{"formula": "La2Pd12Si7", "sg": "P-3", "xc": "r2SCAN", "DOS(EF) [per eV per atom]": 0.33}
{"formula": "FePd4In", "sg": "C2/m", "xc": "r2SCAN", "K0 [GPa]": 162}